Simulation summary

antifluorite Li2S [Fm-3m] by DFT-PBE => static dielectric constant 7.7
ZrNb$_{3}$C$_{4}$ [R$\bar{3}$m], O at the C position (next to 6 Nb), 1 in 16 by DFT-PBE (remark: doubtful: it includes the strain energy of another functional's geometry) => energy of substitution -2.74 eV
Mg4AsBr3Cl2 [P31m, No. 157] by HSE06@PBE => calculated largest gap near E$_{F}$ 3.019 eV, calculated energy gap between occupied and unoccupied states 3.019 eV
3R-WS$_{2}$ [R3m] by GLLB-SC => calculated bandgap 1.38 eV; vs experiment: optical gap 2.07 eV (3R)